First-principles data

Formula & Symmetry & Case & Functional & Remark & Result \\
\hline
orthorhombic Ca₂FeO₄ & Cmce, No. 64 & - & r2SCAN+U & the magnetic order is undecided & maximum local magnetic moment 3.44 μ_B; magnetic polarization J 0.56 T; absolute spin polarisation at the Fermi level 100 %; energy of the lowest non-ferromagnetic order relative to the ferromagnetic state 2 meV per magnetic atom \\
tetragonal ScRuZn₂ & I4/mmm, No. 139 & - & DFT-r2SCAN & - & lowest principal value of ρe-ph at room temperature from r2SCAN with any correction for spin-orbit interaction 13.63 μΩ cm \\
orthorhombic CaCrO₃ & Pnma, No. 62 & - & DFT-PBEsol & - & V/N 10.2 Å³/atom \\
WTc2Si & Fm-3m & - & the bands' velocities (r2SCAN, with PBEsol's spin-orbit correction) & - & plasma frequency (r2SCAN, with any SOC correction) 3.53 eV \\
monoclinic Cu₂TeSe₂ & C2/m, No. 12 & (101̄) face & r2SCAN+rVV10 & perhaps lowered by a distortion & specific surface energy 0.17 J/m^2 \\
ScNbGe & P4/nmm & no spin & DFT-r2SCAN & - & V/N 19.0 Å³/atom \\
cubic Gd₃YO₆ & Ia3̄, No. 206 & - & r2SCAN, with HSE06's ε∞ & - & top of the phonon spectrum at Γ with the LO–TO correction applied 599 1/cm \\
monoclinic Rb₂SiS₃ & C2/m, No. 12 & temperature: 100 & Boltzmann equation in r2SCAN & - & orientation-averaged phonon thermal conductivity at 100 K from r²SCAN Boltzmann transport calculations 1.75 W/m·K; κ_lat along the lowest-conductivity axis (T = 100 K, BTE, r²SCAN) 1.37 W/m·K; highest-to-lowest directional ratio of lattice thermal conductivity κl at 100 K obtained by solving the BTE with r2SCAN force constants 1.64; mean relative spectral width of the phonon modes at 100 K from Boltzmann transport theory at the r²SCAN level 1.86 %; relative coherence contribution to the lattice thermal conductivity at 100 K (BTE, r2SCAN) 3.89 % \\